Mg-Zr-Pt compound Mg$_{3}$ZrPt$_{2}$ (Pmc2$_{1}$, #26), neutral V$_{\mathrm{Mg}}$ defect (next to 8 Mg, 5 Pt and 2 Zr), 24-atom simulation cell; DFT-r2SCAN; density of states within about 0.4 eV of the Fermi level: 0.503 states/eV per atom